Simulation summary

a-SiO2 with a surface OH coverage of 4.1 per nm², reaction O-H* + HfCp(NMe2)3 → O-Hf(C5H5)(NMe2)2* + HNMe2 (HfCp(NMe2)3 = (cyclopentadienyl)tris(dimethylamido)hafnium) at a full inhibitor layer of acetic acid (bound by AcOH + OH* → C2H3O2* + H2O; 3.4 per nm²), 1.45 nm² surface unit cell / HSE06-D3(BJ)//r2SCAN+rVV10 (remark: not checked against measurements; one patch of a glass that a learned potential made; the slab has a lower form) / reaction energy (from the separated reactants to the adsorbed products): 0.02 eV / reaction energy (from the separated reactants to the separated products): -0.29 eV
process NiPr(g) + e⁻ → (CH3)2CN(g) + H⁺(g) + 2e⁻, parent molecule: isopropylnitrene / B2GP-PLYP-D3(BJ)//ωB97X-D3(BJ) (remark: not checked against measurements) / thermochemical threshold energy at 0 K: 14.69 eV
fluorinated wurtzite ZnO(10-10) with 11.9 F/nm², reaction ZnBr2* → Zn vacancy + ZnBr2(g) at a top Zn atom (originally bonded to 4 F and 1 O), surface unit cell of 1.34 nm² / RPBE//r2SCAN+rVV10 (remark: not checked against measurements; a state may be metastable; the surface is metastable, as it has a lower form) / desorption energy of the etch product: 0.71 eV
amorphous Si36F8O68 representing fluorosilicate glass (SiOF) with 7 at.% F, reaction Si-O + H2 → Si-H + H-O of one molecule with one Si-O bond, one site picked for a low-lying product, d(Si–O) = 1.63 Å, ∠Si–O–Si = 123°, attacked Si bound to 4 O, leaving O to 2 Si / rev-vdW-DF2 on r2SCAN+rVV10 geometries (remark: not checked against measurements; the glass is a bond-switching model) / energy of the molecule beside the bond before it reacts (relative to the free gas and the empty glass): 0.02 eV
single gas-phase pair of neutral P and Se atoms, spin-polarized (unrestricted), lowest state found / scalar-relativistic r2SCAN / net number of unpaired spins (0.5 Å apart): 3 / net number of unpaired spins (0.6 Å apart): 3 / net number of unpaired spins (0.7 Å apart): 1 / net number of unpaired spins (0.8 Å apart): 1 / net number of unpaired spins (0.9 Å apart): 1 / net number of unpaired spins (1 Å apart): 1
the reaction SiH2I2* → SiHI2* + H* on Si-terminated ZrSi2(021) (axes c < a < b) / rev-vdW-DF2 (remark: this method missed its lab check; no saddle, as the path falls straight to the products; further bonds break past the saddle) / energy of the proposed path's top above the adsorbed reactant: 0.07 eV / energy of the proposed path's top relative to the gas-phase reactant: -0.63 eV
gas-phase reaction GeH3Ph → GeH3 + Ph / a collision-limit estimate on r2SCAN-D4//PBE0-D3(BJ) (remark: not checked against measurements) / log10 of an upper bound on the high-pressure rate constant in s⁻¹ (200 °C): -18.9 / log10 of an upper bound on the high-pressure rate constant in s⁻¹ (300 °C): -12.5 / log10 of an upper bound on the high-pressure rate constant in s⁻¹ (400 °C): -8.0
amorphous Si3N4, surface groups: 4.3 NH2/nm² + 4.3 NH/nm², reaction [C2H3O2]* + Hf(OtBu)4 → OtBu* + [C2H3O2]Hf(OtBu)3 (Hf(OtBu)4 = tetrakis(tert-butoxo)hafnium) at a full inhibitor layer of acetic acid (bound by AcOH + NH2* → C2H3O2* + NH3; 4.3 per nm²), less one molecule per cell,, 1.16 nm² surface unit cell / ωB97M-V//r2SCAN+rVV10 (remark: not checked against measurements; an unconfirmed saddle; its edge-sharing tetrahedra may be unusually reactive; one patch of a glass that a learned potential made; the slab has a lower form) / transition-state energy (relative to the separated reactants): 1.65 eV
[Co(H2O)6]³⁺(aq) + F⁻(aq) ⇌ [CoF(H2O)5]²⁺(aq) + H2O / ωB97M-V/SMD//B3LYP-D4 with 12 explicit outer waters (remark: this method missed its lab check; the method's mean absolute error on like measurements is 1.8 log units) / log10 of the binding constant at 25 °C: 4.8 / standard Gibbs energy of reaction at 25 °C: -27.1 kJ/mol
a free-standing (001) film of 6 cation layers cut from polar orthorhombic (Pca21) HfO2, polar axis c, at -3% biaxial strain, bare, faces named by its polarization as cut / r2SCAN+rVV10 (remark: not checked against measurements; the film left that phase as it relaxed, and what it became depends on the search) / mean bond length of O bound to 2 cations (at the polarization's positive face): 2.00 Å / mean Bader charge of O bound to 2 cations (at the polarization's positive face): -1.27 e / mean bond length of O bound to 3 cations (at the polarization's positive face): 2.05 Å / mean Bader charge of O bound to 3 cations (at the polarization's positive face): -1.29 e / mean bond length of O bound to 4 cations (at the polarization's positive face): 2.21 Å / mean Bader charge of O bound to 4 cations (at the polarization's positive face): -1.33 e
gas-phase dissociative electron attachment e⁻ + Mo(iPr)Cl5 → Mo(iPr)Cl4 + Cl⁻ / B2GP-PLYP-D3(BJ)//ωB97X-D3(BJ) (remark: not checked against measurements) / thermochemical threshold energy at 0 K: -1.82 eV
thermal ALD of Ru on the Ru(0001) surface from alternating pulses of [RuCl2(CO)3]2 and HCOOH, doses: 10 Pa for 2 s then 100 Pa for 10 s, with 5 s purges / a mean-field microkinetic model on r2SCAN+rVV10//rev-vdW-DF2 (worse than guessing on published processes) (remark: this model missed its lab check; the model has no sink for the precursor's carbon, so any that stays limits growth; no growth of Ru, with solid RuO2 favoured; that may be false, as this functional puts deposition too far uphill) / net Ru growth per cycle (100 °C): 0.00 atoms/nm²
amorphous In-Ga-Zn oxide (In:Ga:Zn = 2:2:1), O atom (bonded to 2 Ga and 1 Zn at 1.86 to 2.01 Å) (the higher in coupling of 2 such), defect-free, quenched sample 1 / r2SCAN with semicore states (remark: such values missed their lab check; a learned potential made the glass) / quadrupole coupling C_Q of ¹⁷O: 6.12 MHz
Al3Sc [Pm-3m], dissolved Zn, rich limits set by the pure elements or spontaneous vacancies, ignoring other compounds / optB86b-vdW on r2SCAN geometries (remark: the same calculation in r2SCAN missed its lab check) / equilibrium activation energy of diffusion by Al vacancies, from its most stable site (Al-rich): 2.45 eV / equilibrium activation energy of diffusion by Al vacancies, from its most stable site (Sc-rich): 1.81 eV
MoH(O)F3···SiF(CH3)3 product complex formed by gas-phase ligand exchange between MoOF4 and SiH(CH3)3, multiplicity: singlet / PBE0-D3(BJ)//ωB97X-D3(BJ) (remark: not checked against measurements) / enthalpy at 298 K relative to the separated reactants: -72.1 kJ/mol
single W atom on Se-deficient freestanding monolayer 1T-PtSe2, one Se atom removed from the top surface, at the saddle point for penetration through the sheet / r2SCAN+rVV10 / deformation energy of the sheet: 2.30 eV
Si36N22C28H54 model of a-SiCN:H at 39 at% H, one CH4 molecule, transition-state geometry, bottleneck of one supercell, Si13C10N3 ring, centered 1.67 Å from the nearest atom of the pristine host, shortest guest–host distance 1.75 Å for H···H / r2SCAN+rVV10 (remark: the glass is a bond-switching model) / harmonic wavenumber of the guest with the glass held still (highest mode): 3250 cm-1 / harmonic wavenumber of the guest with the glass held still (2nd highest mode): 3170 cm-1 / harmonic wavenumber of the guest with the glass held still (3rd highest mode): 3150 cm-1 / harmonic wavenumber of the guest with the glass held still (4th highest mode): 3040 cm-1 / harmonic wavenumber of the guest with the glass held still (5th highest mode): 1560 cm-1 / harmonic wavenumber of the guest with the glass held still (6th highest mode): 1550 cm-1
the reaction CH3C(CH)(CH3)NH2* → CH3C(C)(CH3)NH2* + H* on Ir(111) / rev-vdW-DF2 (remark: not checked against measurements) / reaction energy (each species adsorbed separately): -0.16 eV
germanium-doped Hf0.5Zr0.5O2 in the polar Pca2_1 phase, Ge on 6.25% of cation sites, unstressed, disorder represented by a single Hf15Zr15Ge2O64 quasirandom cell / r2SCAN+rVV10 / volume per cation site: 33.44 Å³ / mean polar displacement of the anions from their fluorite sites: 0.241 Å
H-covered 4H-SiC(0001) with bilayer steps, reaction SiH3(g) + H* → SiH4(g) (abstraction by a radical) at a surface C atom at a step's edge, 2.62 nm² cell / HSE06-D3(BJ)//r2SCAN+rVV10 (remark: not checked against measurements) / adsorption energy before reaction (negative if bound): -0.34 eV / reaction energy (from the separated reactants to the separated products): 0.50 eV / reaction energy (from the separated reactants to the adsorbed products, before desorption): 0.19 eV / desorption energy of the gaseous product: 0.31 eV
wet chemical oxidation of the Si-Ge bond in SiGe (cluster model Si(GeH3)(OH)2-GeH3) by aqueous H2O2, 3 extra explicit H2O, [etchant] = 1 M, multistep oxidation pathway / DLPNO-CCSD(T)/CBS//B3LYP-D4 plus ωB97M-V/SMD solvation (remark: this method missed its lab check) / Gibbs energy of the reactant complex relative to the separated reactants (25 °C): 25.1 kJ/mol / Gibbs energy of the first transition state relative to the separated reactants (Si-O forms and H transfer, 25 °C): 79.9 kJ/mol / Gibbs energy of the intermediate relative to the separated reactants (adduct, 25 °C): 77.1 kJ/mol / Gibbs energy of the second transition state relative to the separated reactants (Ge-O forms, Si-Ge breaks, O-O breaks and 2 H transfers, 25 °C): 97.4 kJ/mol / Gibbs energy of the product complex relative to the separated reactants (25 °C): -456.5 kJ/mol
gaseous Fe(O2CH)⁺, quintet, cation of: (formato)iron / ωB97X-D3(BJ) / Hirshfeld charge on the Fe atom: 1.01 e / Hirshfeld charge on the formato ligand: -0.01 e / Hirshfeld spin population on the Fe atom: 3.71 / Hirshfeld spin population on the formato ligand: 0.29
trigonal yttrium oxyfluoride, Ru_i center, chemical potentials referenced to the elemental phases / rev-vdW-DF2 with HSE06 band edges (remark: a lower state may be missing; not checked against measurements) / formation energy with Fermi level in mid gap: 5.11 eV / most stable charge with Fermi level in mid gap: 2 e
Mo(CO)6 adsorbed on diamond(100)-(2×1), with one H on each dimer atom, coverage 0.99 per nm², intact / rev-vdW-DF2//r2SCAN+rVV10 (remark: not checked against measurements) / adsorption energy (negative if bound): -0.29 eV